* gaseous AsH(NEtMe)2⁺, doublet, cation of: bis(ethylmethylamino)arsine: ωB97X-D3(BJ) distance between the central As atom and a coordinating H atom 1.521 Å, shortest As–N bond length (central atom to ligand) 1.763 Å, maximum centre-to-ligand As–N distance 1.957 Å, min ∠H-As-N 88 deg, maximum bond angle θ(H-As-N) 100 deg, θ_N-As-N 103 deg